Crystal	Symmetry	Method	Result
YCu3I6	Pmn2_1, orthorhombic	r2SCAN+rVV10	atomic volume 32.3 Å^3/atom
B5CN4(011) surface	Pmma, orthorhombic	r²SCAN	workfunction 5.16 eV